Simulation summary

* Cs3RbAg4 (space group Im-3m): r²SCAN+rVV10 theoretical density 4.78 g cm⁻³, decomposition energy ΔEd (compound minus competing phases) 159 meV per atom, atomisation energy per atom 1.82 eV per atom, electronic DOS g(EF) 0.04 per eV per atom
* W2O3Br4 (space group C2/m, monoclinic): r²SCAN+rVV10 calculated band gap Eg 0.00 eV